Relaxed structures from a DFT study of these cases:
- MoO2Cl2 adsorbed on a full inhibitor layer of 1,2-ethanedithiol (bound by ethanedithiol → C2H5S2* + ½ H2; 3.4 per nm²) on bare TiN(100)
- the reaction MoO2Cl2 → MoO2Cl* + Cl* at a full inhibitor layer of 1,2-ethanedithiol (bound by ethanedithiol → C2H5S2* + ½ H2; 3.4 per nm²) on bare TiN(100)
- the reaction [C2H4S2]H* + MoO2Cl2 → [C2H4S2]MoO2Cl* + HCl at a full inhibitor layer of 1,2-ethanedithiol (bound by ethanedithiol → C2H5S2* + ½ H2; 3.4 per nm²) on bare TiN(100)
- MoO2Cl2 adsorbed on a full inhibitor layer of 1,2-ethanedithiol (bound by ethanedithiol → C2H5S2* + ½ H2; 3.4 per nm²), less one molecule per cell, on bare TiN(100)
- the reaction MoO2Cl2 → MoO2Cl* + Cl* at a full inhibitor layer of 1,2-ethanedithiol (bound by ethanedithiol → C2H5S2* + ½ H2; 3.4 per nm²), less one molecule per cell, on bare TiN(100)

They can include metastable forms and reference structures, such as a clean host or a free molecule. Learned potentials proposed many of the starting structures, and made any amorphous part.

A slab (C12Cl2H30MoN80O2S12Ti80), relaxed in r2SCAN+rVV10 with the first 80 atoms held:
219
Lattice="13.3585 0 0 0 13.3585 0 0 0 27.5" pbc="T T F"
N 0 0 6
N 6.679 0 6
Ti 4.676 0.668 6
Ti 11.355 0.668 6
N 2.672 1.336 6
N 9.351 1.336 6
Ti 0.668 2.004 6
Ti 7.347 2.004 6
N 5.343 2.672 6
N 12.023 2.672 6
Ti 3.34 3.34 6
Ti 10.019 3.34 6
N 1.336 4.008 6
N 8.015 4.008 6
Ti 6.011 4.676 6
Ti 12.691 4.676 6
N 4.008 5.343 6
N 10.687 5.343 6
Ti 2.004 6.011 6
Ti 8.683 6.011 6
N 0 6.679 6
N 6.679 6.679 6
Ti 4.676 7.347 6
Ti 11.355 7.347 6
N 2.672 8.015 6
N 9.351 8.015 6
Ti 0.668 8.683 6
Ti 7.347 8.683 6
N 5.343 9.351 6
N 12.023 9.351 6
Ti 3.34 10.019 6
Ti 10.019 10.019 6
N 1.336 10.687 6
N 8.015 10.687 6
Ti 6.011 11.355 6
Ti 12.691 11.355 6
N 4.008 12.023 6
N 10.687 12.023 6
Ti 2.004 12.691 6
Ti 8.683 12.691 6
Ti 0 0 8.112
Ti 6.679 0 8.112
N 4.676 0.668 8.112
N 11.355 0.668 8.112
Ti 2.672 1.336 8.112
Ti 9.351 1.336 8.112
N 0.668 2.004 8.112
N 7.347 2.004 8.112
Ti 5.343 2.672 8.112
Ti 12.023 2.672 8.112
N 3.34 3.34 8.112
N 10.019 3.34 8.112
Ti 1.336 4.008 8.112
Ti 8.015 4.008 8.112
N 6.011 4.676 8.112
N 12.691 4.676 8.112
Ti 4.008 5.343 8.112
Ti 10.687 5.343 8.112
N 2.004 6.011 8.112
N 8.683 6.011 8.112
Ti 0 6.679 8.112
Ti 6.679 6.679 8.112
N 4.676 7.347 8.112
N 11.355 7.347 8.112
Ti 2.672 8.015 8.112
Ti 9.351 8.015 8.112
N 0.668 8.683 8.112
N 7.347 8.683 8.112
Ti 5.343 9.351 8.112
Ti 12.023 9.351 8.112
N 3.34 10.019 8.112
N 10.019 10.019 8.112
Ti 1.336 10.687 8.112
Ti 8.015 10.687 8.112
N 6.011 11.355 8.112
N 12.691 11.355 8.112
Ti 4.008 12.023 8.112
Ti 10.687 12.023 8.112
N 2.004 12.691 8.112
N 8.683 12.691 8.112
Ti 4.68 0.653 10.24
Ti 11.338 0.663 10.216
N 2.676 1.344 10.244
Ti 0.67 2.022 10.244
Ti 10.017 3.346 10.233
Ti 3.332 3.357 10.228
Ti 12.682 4.659 10.228
N 10.685 5.349 10.243
Ti 2.014 6.001 10.234
Ti 8.668 5.997 10.23
N 0.001 6.681 10.239
Ti 4.668 7.316 10.229
Ti 11.348 7.367 10.215
N 2.67 8.01 10.233
N 9.347 8.018 10.234
Ti 0.67 8.704 10.231
Ti 7.346 8.668 10.224
N 5.344 9.349 10.241
N 12.02 9.351 10.249
Ti 3.334 10.013 10.217
N 8.013 10.684 10.249
Ti 12.69 11.325 10.232
N 10.689 12.02 10.238
Ti 2.023 12.69 10.213
Ti 8.678 12.687 10.24
N 0.003 13.356 10.235
N 6.684 0.004 10.269
N 9.354 1.337 10.276
Ti 7.362 1.987 10.252
N 5.348 2.673 10.253
N 12.018 2.666 10.264
N 1.329 4.011 10.253
N 8.008 4.002 10.253
Ti 6.011 4.698 10.253
N 4.005 5.339 10.264
N 6.676 6.679 10.262
Ti 10.021 10.037 10.252
N 1.341 10.692 10.259
Ti 6.024 11.387 10.258
N 4.012 12.016 10.263
Ti 0.006 0.002 12.214
N 11.388 0.618 12.243
Ti 13.357 6.691 12.227
Ti 9.336 8.014 12.23
Ti 5.349 9.333 12.222
N 4.681 0.653 12.32
Ti 2.67 1.366 12.304
N 7.36 2.016 12.345
Ti 5.352 2.674 12.254
N 3.334 3.348 12.28
N 10.005 3.381 12.273
Ti 1.292 3.996 12.331
Ti 8.02 4.023 12.344
N 12.68 4.684 12.328
Ti 10.707 5.372 12.297
N 1.971 6.016 12.319
N 8.697 6.016 12.314
N 4.664 7.349 12.324
N 11.345 7.35 12.284
Ti 2.653 8.019 12.311
N 0.672 8.688 12.325
N 7.343 8.686 12.309
N 3.363 9.977 12.27
Ti 1.362 10.705 12.342
Ti 7.997 10.699 12.336
Ti 3.983 11.99 12.342
Ti 10.7 12.006 12.329
N 1.994 12.731 12.268
N 8.703 12.685 12.308
Ti 9.388 1.337 12.364
N 0.658 1.985 12.389
Ti 12.01 2.652 12.382
N 6.006 4.671 12.378
Ti 3.979 5.344 12.435
Ti 6.665 6.667 12.431
Ti 12.04 9.337 12.398
N 10.016 10.011 12.367
N 5.995 11.346 12.39
N 12.714 11.36 12.36
Ti 6.679 0.008 12.466
H 9.808 8.402 14.494
S 10.718 2.242 14.552
H 12.77 0.028 14.69
S 3.697 1.677 14.749
S 2.513 11.604 14.654
S 7.061 0.485 14.837
Cl 3.764 5.295 14.769
S 6.95 7.175 14.836
H 5.556 11.187 14.831
S 2.323 8.056 14.894
H 1.332 8.97 14.937
S 12.129 8.993 14.861
H 4.427 9.202 14.937
S 10.701 12.126 14.91
H 3.695 0.338 14.973
S 0.776 3.795 15.019
S 8.191 4.03 15.011
S 11.324 5.713 14.958
S 7.881 10.578 14.977
H 11.413 10.914 15.023
H 5.809 4.292 15.086
H 7.515 9.251 15.079
H 8.01 2.699 15.194
H 0.902 1.43 15.336
H 10.705 4.61 15.448
C 10.494 8.359 15.351
C 12.013 13.248 15.471
C 3.593 9.135 15.638
C 6.311 11.244 15.617
C 6.615 4.515 15.775
C 11.387 1.205 15.888
C 1.254 2.277 15.928
H 9.417 6.652 16.044
C 10.457 6.972 15.959
C 3.036 10.496 16.014
H 10.069 9.051 16.084
C 6.463 12.67 16.093
C 2.732 2.158 16.209
C 6.597 5.973 16.172
H 12.508 12.766 16.318
H 12.107 1.824 16.422
H 6.025 10.59 16.445
H 3.959 8.617 16.528
H 5.486 13.016 16.452
H 10.558 1.009 16.572
H 3.148 3.102 16.554
H 5.606 6.198 16.57
H 3.791 11.036 16.591
H 6.503 3.891 16.665
H 2.17 10.361 16.667
H 0.707 2.285 16.874
Mo 0.154 5.14 16.905
O 0.061 6.834 16.921
H 10.945 6.961 16.933
H 7.162 12.719 16.931
H 2.91 1.399 16.974
H 7.334 6.162 16.957
O 12.193 4.395 17.683
Cl 1.95 4.714 18.273

A slab (C12Cl2H30MoN80O2S12Ti80), relaxed in r2SCAN+rVV10 with the first 80 atoms held:
219
Lattice="13.3585 0 0 0 13.3585 0 0 0 27.5" pbc="T T F"
N 0 0 6
N 6.679 0 6
Ti 4.676 0.668 6
Ti 11.355 0.668 6
N 2.672 1.336 6
N 9.351 1.336 6
Ti 0.668 2.004 6
Ti 7.347 2.004 6
N 5.343 2.672 6
N 12.023 2.672 6
Ti 3.34 3.34 6
Ti 10.019 3.34 6
N 1.336 4.008 6
N 8.015 4.008 6
Ti 6.011 4.676 6
Ti 12.691 4.676 6
N 4.008 5.343 6
N 10.687 5.343 6
Ti 2.004 6.011 6
Ti 8.683 6.011 6
N 0 6.679 6
N 6.679 6.679 6
Ti 4.676 7.347 6
Ti 11.355 7.347 6
N 2.672 8.015 6
N 9.351 8.015 6
Ti 0.668 8.683 6
Ti 7.347 8.683 6
N 5.343 9.351 6
N 12.023 9.351 6
Ti 3.34 10.019 6
Ti 10.019 10.019 6
N 1.336 10.687 6
N 8.015 10.687 6
Ti 6.011 11.355 6
Ti 12.691 11.355 6
N 4.008 12.023 6
N 10.687 12.023 6
Ti 2.004 12.691 6
Ti 8.683 12.691 6
Ti 0 0 8.112
Ti 6.679 0 8.112
N 4.676 0.668 8.112
N 11.355 0.668 8.112
Ti 2.672 1.336 8.112
Ti 9.351 1.336 8.112
N 0.668 2.004 8.112
N 7.347 2.004 8.112
Ti 5.343 2.672 8.112
Ti 12.023 2.672 8.112
N 3.34 3.34 8.112
N 10.019 3.34 8.112
Ti 1.336 4.008 8.112
Ti 8.015 4.008 8.112
N 6.011 4.676 8.112
N 12.691 4.676 8.112
Ti 4.008 5.343 8.112
Ti 10.687 5.343 8.112
N 2.004 6.011 8.112
N 8.683 6.011 8.112
Ti 0 6.679 8.112
Ti 6.679 6.679 8.112
N 4.676 7.347 8.112
N 11.355 7.347 8.112
Ti 2.672 8.015 8.112
Ti 9.351 8.015 8.112
N 0.668 8.683 8.112
N 7.347 8.683 8.112
Ti 5.343 9.351 8.112
Ti 12.023 9.351 8.112
N 3.34 10.019 8.112
N 10.019 10.019 8.112
Ti 1.336 10.687 8.112
Ti 8.015 10.687 8.112
N 6.011 11.355 8.112
N 12.691 11.355 8.112
Ti 4.008 12.023 8.112
Ti 10.687 12.023 8.112
N 2.004 12.691 8.112
N 8.683 12.691 8.112
Ti 4.681 0.668 10.222
Ti 11.339 0.655 10.219
N 2.671 1.34 10.239
Ti 0.66 2.022 10.242
Ti 7.366 1.987 10.242
N 5.348 2.678 10.242
Ti 3.328 3.353 10.228
Ti 10.027 3.354 10.239
N 8.014 4.002 10.25
Ti 6.02 4.695 10.249
Ti 12.693 4.694 10.242
N 10.688 5.353 10.248
Ti 1.974 6.014 10.23
Ti 8.67 6.005 10.232
Ti 4.684 7.321 10.228
Ti 11.392 7.346 10.243
N 2.674 8.014 10.247
N 9.356 8.015 10.245
Ti 7.336 8.668 10.235
N 5.34 9.352 10.244
Ti 3.323 10.02 10.199
Ti 12.691 11.318 10.23
Ti 6.035 11.375 10.249
N 4.012 12.024 10.236
N 10.688 12.015 10.239
Ti 2.002 12.689 10.21
Ti 8.678 12.685 10.233
N 13.355 13.354 10.235
N 6.683 0.003 10.259
N 9.357 1.338 10.272
N 12.018 2.672 10.276
N 1.328 4.009 10.256
N 3.997 5.342 10.257
N 0.004 6.684 10.258
N 6.678 6.678 10.262
Ti 0.657 8.683 10.25
N 12.018 9.345 10.255
Ti 10.022 10.029 10.259
N 1.332 10.683 10.258
N 8.016 10.679 10.25
Ti 0.007 0.001 12.219
N 11.386 0.613 12.244
Ti 5.346 2.669 12.235
Ti 9.317 8.023 12.238
N 3.344 10.04 12.227
Ti 4 12.016 12.233
N 4.677 0.661 12.306
Ti 2.674 1.353 12.298
N 7.357 2.01 12.329
N 3.337 3.331 12.306
N 10 3.383 12.27
Ti 1.298 3.948 12.334
Ti 8.014 4.01 12.338
N 12.676 4.672 12.313
Ti 10.705 5.392 12.329
N 2.007 6.02 12.255
N 8.692 6.015 12.298
N 4.673 7.341 12.31
N 11.364 7.346 12.314
Ti 2.691 8.061 12.284
N 7.341 8.681 12.329
Ti 5.345 9.348 12.26
Ti 7.983 10.697 12.34
N 12.699 11.355 12.333
Ti 10.682 12.008 12.336
N 2.008 12.718 12.289
N 8.693 12.685 12.302
Ti 6.68 0.008 12.443
Ti 9.385 1.332 12.363
N 0.652 1.976 12.379
Ti 11.992 2.645 12.405
N 5.998 4.666 12.375
Ti 3.975 5.335 12.367
Ti 6.66 6.658 12.444
N 0.698 8.701 12.375
Ti 12.04 9.324 12.405
N 10.009 10.007 12.364
Ti 1.346 10.719 12.41
N 5.988 11.357 12.375
Ti 0.108 6.675 12.681
O 0.49 6.494 14.422
S 10.635 2.23 14.528
H 9.69 8.43 14.453
H 12.674 0.015 14.729
S 3.848 8.736 14.729
S 7.016 0.463 14.823
Cl 3.567 5.329 14.756
H 5.438 11.201 14.84
S 1.832 11.385 14.767
S 3.526 1.475 14.86
H 5.658 4.24 14.948
S 10.984 5.631 14.932
S 6.992 7.023 14.857
S 11.992 9.101 14.887
S 10.601 12.119 14.879
S 0.646 3.747 14.963
S 8.023 3.856 15.006
S 7.754 10.544 14.996
H 11.324 10.851 14.998
H 3.27 0.164 15.11
H 7.779 2.517 15.133
H 7.348 9.234 15.078
H 4.389 7.624 15.256
C 10.371 8.406 15.317
H 10.129 4.716 15.425
H 0.719 1.433 15.532
C 11.892 13.237 15.485
H 1.102 9.238 15.616
C 6.198 11.259 15.621
C 6.43 4.384 15.695
C 11.261 1.195 15.886
C 10.367 7.031 15.942
C 1.123 2.331 16.006
H 9.912 9.088 16.039
C 1.772 10.02 15.978
Mo 1.072 5.744 16.1
C 6.488 5.824 16.146
C 6.391 12.679 16.092
H 9.337 6.785 16.204
C 2.6 2.165 16.264
C 3.142 9.459 16.26
H 12.366 12.752 16.343
H 11.975 1.813 16.43
H 10.412 1.005 16.548
H 3.071 3.124 16.489
H 6.221 3.731 16.546
H 5.505 6.104 16.532
H 5.899 10.618 16.453
H 5.427 13.057 16.451
H 3.821 10.239 16.604
H 10.997 7.021 16.833
H 1.348 10.416 16.905
H 7.098 12.713 16.923
H 0.604 2.484 16.956
H 7.212 5.933 16.958
H 3.103 8.652 16.994
H 2.772 1.493 17.107
O 13.102 5.763 17.109
Cl 2.766 6.151 17.694

A slab (C12H30N80S12Ti80), relaxed in r2SCAN+rVV10 with the first 80 atoms held:
214
Lattice="13.3585 0 0 0 13.3585 0 0 0 25" pbc="T T F"
N 0 0 6
N 6.679 0 6
Ti 4.676 0.668 6
Ti 11.355 0.668 6
N 2.672 1.336 6
N 9.351 1.336 6
Ti 0.668 2.004 6
Ti 7.347 2.004 6
N 5.343 2.672 6
N 12.023 2.672 6
Ti 3.34 3.34 6
Ti 10.019 3.34 6
N 1.336 4.008 6
N 8.015 4.008 6
Ti 6.011 4.676 6
Ti 12.691 4.676 6
N 4.008 5.343 6
N 10.687 5.343 6
Ti 2.004 6.011 6
Ti 8.683 6.011 6
N 0 6.679 6
N 6.679 6.679 6
Ti 4.676 7.347 6
Ti 11.355 7.347 6
N 2.672 8.015 6
N 9.351 8.015 6
Ti 0.668 8.683 6
Ti 7.347 8.683 6
N 5.343 9.351 6
N 12.023 9.351 6
Ti 3.34 10.019 6
Ti 10.019 10.019 6
N 1.336 10.687 6
N 8.015 10.687 6
Ti 6.011 11.355 6
Ti 12.691 11.355 6
N 4.008 12.023 6
N 10.687 12.023 6
Ti 2.004 12.691 6
Ti 8.683 12.691 6
Ti 0 0 8.112
Ti 6.679 0 8.112
N 4.676 0.668 8.112
N 11.355 0.668 8.112
Ti 2.672 1.336 8.112
Ti 9.351 1.336 8.112
N 0.668 2.004 8.112
N 7.347 2.004 8.112
Ti 5.343 2.672 8.112
Ti 12.023 2.672 8.112
N 3.34 3.34 8.112
N 10.019 3.34 8.112
Ti 1.336 4.008 8.112
Ti 8.015 4.008 8.112
N 6.011 4.676 8.112
N 12.691 4.676 8.112
Ti 4.008 5.343 8.112
Ti 10.687 5.343 8.112
N 2.004 6.011 8.112
N 8.683 6.011 8.112
Ti 0 6.679 8.112
Ti 6.679 6.679 8.112
N 4.676 7.347 8.112
N 11.355 7.347 8.112
Ti 2.672 8.015 8.112
Ti 9.351 8.015 8.112
N 0.668 8.683 8.112
N 7.347 8.683 8.112
Ti 5.343 9.351 8.112
Ti 12.023 9.351 8.112
N 3.34 10.019 8.112
N 10.019 10.019 8.112
Ti 1.336 10.687 8.112
Ti 8.015 10.687 8.112
N 6.011 11.355 8.112
N 12.691 11.355 8.112
Ti 4.008 12.023 8.112
Ti 10.687 12.023 8.112
N 2.004 12.691 8.112
N 8.683 12.691 8.112
N 13.357 0.001 10.242
Ti 4.68 0.667 10.226
Ti 11.343 0.657 10.223
N 2.67 1.334 10.24
Ti 7.369 1.981 10.241
N 5.349 2.674 10.241
Ti 3.315 3.332 10.215
Ti 10.018 3.353 10.241
N 8.016 4 10.248
Ti 6.035 4.691 10.241
Ti 12.694 4.656 10.234
N 4.008 5.34 10.241
N 10.69 5.347 10.247
Ti 1.991 5.998 10.23
Ti 8.671 6.001 10.232
Ti 4.686 7.344 10.222
Ti 11.359 7.354 10.222
N 2.669 8.01 10.243
N 9.35 8.018 10.234
Ti 7.341 8.669 10.237
N 5.341 9.357 10.24
Ti 3.321 10.018 10.202
Ti 12.687 11.322 10.23
Ti 6.032 11.374 10.249
N 4.01 12.025 10.24
N 10.687 12.019 10.24
Ti 1.999 12.689 10.222
Ti 8.677 12.687 10.241
N 6.682 0.002 10.262
N 9.358 1.336 10.273
Ti 0.674 2.037 10.254
N 12.017 2.665 10.264
N 1.333 4.012 10.26
N 0.001 6.683 10.251
N 6.68 6.679 10.256
Ti 0.668 8.71 10.252
N 12.018 9.346 10.256
Ti 10.021 10.036 10.256
N 1.333 10.692 10.258
N 8.014 10.682 10.253
Ti 5.353 2.655 12.228
Ti 4.002 5.334 12.232
Ti 9.335 8.018 12.227
Ti 5.332 9.343 12.248
N 3.345 10.035 12.227
Ti 3.999 12.027 12.235
Ti 0.007 13.353 12.226
N 11.383 0.621 12.254
N 4.667 0.667 12.319
Ti 2.653 1.366 12.316
N 7.357 2.01 12.335
N 3.367 3.337 12.291
N 10.005 3.377 12.29
Ti 8.012 4.015 12.334
N 12.69 4.672 12.329
Ti 10.694 5.372 12.321
N 2.016 6.03 12.34
N 8.694 6.016 12.329
Ti 0.015 6.686 12.256
N 4.676 7.335 12.309
N 11.347 7.345 12.284
Ti 2.666 8.023 12.29
N 7.338 8.68 12.337
Ti 7.981 10.695 12.339
N 12.698 11.353 12.341
Ti 10.683 12.006 12.33
N 2.004 12.712 12.31
N 8.691 12.687 12.321
Ti 6.679 0.007 12.449
Ti 9.387 1.337 12.354
N 0.654 2 12.406
Ti 12.007 2.652 12.366
Ti 1.333 4.033 12.449
N 5.998 4.667 12.359
Ti 6.665 6.666 12.424
N 0.682 8.682 12.389
Ti 12.034 9.324 12.408
N 10.006 10.008 12.367
Ti 1.344 10.695 12.41
N 5.986 11.357 12.372
H 9.659 8.269 14.437
S 10.713 2.229 14.613
H 5.547 4.111 14.679
S 3.747 8.594 14.69
H 12.748 13.337 14.741
S 6.905 0.47 14.847
S 1.658 4.397 14.836
H 5.39 11.143 14.769
S 1.84 11.24 14.818
S 3.143 1.399 14.931
H 0.224 2.472 14.923
S 11.306 5.673 14.897
S 6.847 6.945 14.905
S 11.962 8.946 14.897
S 10.646 12.108 14.895
S 7.94 3.926 15.009
S 7.719 10.558 15.019
H 11.312 10.865 15.038
H 2.982 0.061 15.125
H 4.537 7.591 15.127
H 7.34 9.25 15.097
H 7.833 2.576 15.15
C 10.333 8.254 15.308
H 10.78 4.519 15.383
C 6.222 4.27 15.522
H 0.982 9.108 15.547
C 11.968 13.196 15.5
C 0.902 2.945 15.634
C 6.112 11.224 15.583
C 11.367 1.157 15.937
C 10.349 6.86 15.902
C 6.116 5.692 16.026
H 9.322 6.497 15.986
H 9.852 8.922 16.029
C 1.686 9.826 15.965
C 6.233 12.651 16.063
C 1.888 1.929 16.167
H 5.059 5.913 16.211
H 5.969 3.553 16.306
C 2.995 9.132 16.266
H 12.44 12.683 16.341
H 5.793 10.573 16.4
H 5.236 12.993 16.36
H 1.377 1.024 16.506
H 12.119 1.735 16.478
H 0.302 3.314 16.472
H 10.537 0.967 16.622
H 3.703 9.798 16.761
H 10.825 6.878 16.883
H 2.832 8.244 16.88
H 1.256 10.198 16.899
H 6.884 12.701 16.939
H 2.457 2.345 16.999
H 6.648 5.794 16.974

A slab (C12Cl2H30MoN80O2S12Ti80, net moment 1.8 μB), relaxed in r2SCAN+rVV10 with the first 80 atoms held:
219
Lattice="13.3585 0 0 0 13.3585 0 0 0 27.5" pbc="T T F"
N 0 0 6
N 6.679 0 6
Ti 4.676 0.668 6
Ti 11.355 0.668 6
N 2.672 1.336 6
N 9.351 1.336 6
Ti 0.668 2.004 6
Ti 7.347 2.004 6
N 5.343 2.672 6
N 12.023 2.672 6
Ti 3.34 3.34 6
Ti 10.019 3.34 6
N 1.336 4.008 6
N 8.015 4.008 6
Ti 6.011 4.676 6
Ti 12.691 4.676 6
N 4.008 5.343 6
N 10.687 5.343 6
Ti 2.004 6.011 6
Ti 8.683 6.011 6
N 0 6.679 6
N 6.679 6.679 6
Ti 4.676 7.347 6
Ti 11.355 7.347 6
N 2.672 8.015 6
N 9.351 8.015 6
Ti 0.668 8.683 6
Ti 7.347 8.683 6
N 5.343 9.351 6
N 12.023 9.351 6
Ti 3.34 10.019 6
Ti 10.019 10.019 6
N 1.336 10.687 6
N 8.015 10.687 6
Ti 6.011 11.355 6
Ti 12.691 11.355 6
N 4.008 12.023 6
N 10.687 12.023 6
Ti 2.004 12.691 6
Ti 8.683 12.691 6
Ti 0 0 8.112
Ti 6.679 0 8.112
N 4.676 0.668 8.112
N 11.355 0.668 8.112
Ti 2.672 1.336 8.112
Ti 9.351 1.336 8.112
N 0.668 2.004 8.112
N 7.347 2.004 8.112
Ti 5.343 2.672 8.112
Ti 12.023 2.672 8.112
N 3.34 3.34 8.112
N 10.019 3.34 8.112
Ti 1.336 4.008 8.112
Ti 8.015 4.008 8.112
N 6.011 4.676 8.112
N 12.691 4.676 8.112
Ti 4.008 5.343 8.112
Ti 10.687 5.343 8.112
N 2.004 6.011 8.112
N 8.683 6.011 8.112
Ti 0 6.679 8.112
Ti 6.679 6.679 8.112
N 4.676 7.347 8.112
N 11.355 7.347 8.112
Ti 2.672 8.015 8.112
Ti 9.351 8.015 8.112
N 0.668 8.683 8.112
N 7.347 8.683 8.112
Ti 5.343 9.351 8.112
Ti 12.023 9.351 8.112
N 3.34 10.019 8.112
N 10.019 10.019 8.112
Ti 1.336 10.687 8.112
Ti 8.015 10.687 8.112
N 6.011 11.355 8.112
N 12.691 11.355 8.112
Ti 4.008 12.023 8.112
Ti 10.687 12.023 8.112
N 2.004 12.691 8.112
N 8.683 12.691 8.112
Ti 4.68 0.671 10.213
Ti 11.34 0.657 10.22
N 2.67 1.337 10.24
Ti 0.663 2.019 10.238
Ti 7.367 1.99 10.24
N 5.348 2.68 10.244
Ti 3.325 3.346 10.246
Ti 10.027 3.356 10.239
N 8.014 4.005 10.249
Ti 6.019 4.699 10.246
Ti 12.697 4.689 10.248
Ti 1.978 6.011 10.23
Ti 8.673 6.005 10.235
Ti 4.683 7.321 10.227
Ti 11.391 7.345 10.242
N 2.674 8.013 10.248
N 9.357 8.016 10.243
Ti 0.66 8.685 10.246
Ti 7.339 8.668 10.235
N 5.341 9.353 10.24
Ti 3.319 10.018 10.197
N 8.016 10.681 10.25
Ti 12.69 11.318 10.229
Ti 6.038 11.378 10.242
N 4.011 12.024 10.23
N 10.687 12.017 10.24
Ti 2 12.688 10.22
Ti 8.679 12.687 10.232
N 13.355 13.353 10.235
N 6.685 0.006 10.254
N 9.358 1.34 10.274
N 12.019 2.673 10.277
N 1.331 4.005 10.265
N 3.998 5.339 10.261
N 10.691 5.353 10.251
N 0.004 6.683 10.258
N 6.679 6.679 10.261
N 12.017 9.345 10.252
Ti 10.019 10.032 10.256
N 1.33 10.683 10.255
N 11.386 0.616 12.245
Ti 5.346 2.668 12.236
N 2.006 6.016 12.245
Ti 9.315 8.025 12.237
Ti 5.35 9.356 12.249
N 3.342 10.047 12.225
Ti 4.007 12.02 12.219
Ti 0.005 13.356 12.219
N 4.681 0.665 12.273
Ti 2.678 1.336 12.317
N 7.358 2.015 12.324
N 3.341 3.32 12.35
N 10.001 3.386 12.27
Ti 8.017 4.016 12.337
N 12.687 4.672 12.334
Ti 10.712 5.394 12.337
N 8.695 6.018 12.305
N 4.678 7.346 12.304
N 11.365 7.347 12.311
Ti 2.699 8.06 12.291
N 7.341 8.686 12.331
Ti 7.981 10.704 12.34
N 12.692 11.353 12.324
Ti 10.68 12.015 12.341
N 2.006 12.697 12.32
N 8.688 12.691 12.31
Ti 6.68 0.015 12.436
Ti 9.383 1.333 12.367
N 0.652 1.973 12.371
Ti 11.988 2.645 12.406
Ti 1.304 3.94 12.351
N 5.999 4.67 12.372
Ti 3.976 5.335 12.379
Ti 6.659 6.665 12.444
N 0.693 8.697 12.358
Ti 12.028 9.326 12.397
N 10.005 10.011 12.358
Ti 1.343 10.706 12.431
N 5.987 11.363 12.367
Ti 0.106 6.681 12.655
O 0.484 6.6 14.397
H 9.628 8.396 14.436
S 10.634 2.241 14.529
H 12.702 0.04 14.715
Cl 3.545 5.407 14.743
S 3.842 8.724 14.693
S 6.887 0.545 14.812
S 1.643 11.124 14.838
H 5.392 11.251 14.801
S 3.22 0.994 14.876
H 5.645 4.248 14.929
S 6.966 7.032 14.864
S 11.919 9.129 14.879
S 10.612 12.151 14.872
S 8.019 3.888 15.003
S 11.019 5.647 14.957
S 7.707 10.589 15.004
H 11.309 10.837 14.996
H 7.803 2.547 15.137
S 0.616 3.724 15.06
H 4.479 7.615 15.111
H 7.306 9.28 15.089
H 2.378 13.342 15.228
C 10.312 8.399 15.299
H 10.175 4.711 15.432
H 1.043 8.866 15.454
C 11.92 13.258 15.472
C 6.135 11.308 15.597
C 6.412 4.389 15.684
C 11.3 1.221 15.878
H 3.331 3.103 15.944
C 10.339 7.034 15.945
C 1.616 9.662 15.932
H 0.72 1.547 16.036
H 9.835 9.08 16.011
C 6.457 5.826 16.146
Mo 1.021 5.86 16.096
C 6.312 12.727 16.076
C 2.759 2.199 16.153
C 1.273 2.471 16.215
H 9.314 6.758 16.196
C 3.009 9.181 16.258
H 12.394 12.766 16.326
H 12.031 1.85 16.39
H 5.813 10.666 16.421
H 5.343 13.081 16.441
H 6.205 3.728 16.529
H 5.469 6.096 16.525
H 10.473 1.038 16.569
H 3.601 9.955 16.748
H 10.962 7.057 16.84
H 1.094 9.942 16.85
H 2.988 8.282 16.883
H 7.029 12.768 16.899
H 7.175 5.935 16.963
H 3.109 1.789 17.103
H 1.015 2.834 17.211
O 13.184 6.354 17.175
Cl 2.633 5.276 17.768
